Simulation summary

C2 Se1 Th2 in #15 by r²SCAN -> theoretical band gap 0.0 eV
Na2 O7 Si2 Zn2 in #40 by HSE06 -> theoretical band gap 5.3 eV
lithium tin sulfide (Li₂Sn₂S₃) in #12 by HSE06 -> theoretical band gap 0.9 eV
potassium lithium copper fluoride (K₃Li₂CuF₈) in #164 by r²SCAN -> theoretical band gap 0.7 eV
Cl10 K3 N1 Re2 in #139 by HSE06 -> theoretical band gap 2.1 eV
barium gallium selenide (BaGa₂Se₄) in #66 by GW (G0W0@r2SCAN) -> theoretical band gap 3.4 eV
silver rhodium sulfide (AgRhS₂) in #156 by HSE06 -> theoretical band gap 1.6 eV
C2 P1 S3 Sc6 in #12 by r²SCAN -> theoretical band gap 0.0 eV
strontium lanthanum scandium oxide (SrLaScO₄) in #36 by HSE06 -> theoretical band gap 5.4 eV
ScInPo2 in R-3m by HSE06 -> theoretical band gap 0.0 eV
calcium manganese iron oxide (Ca₄MnFe₃O₁₀) in #14 by HSE06 -> theoretical band gap 2.6 eV
Na2Sr3CeO6 in C2/m by HSE06 -> theoretical band gap 4.2 eV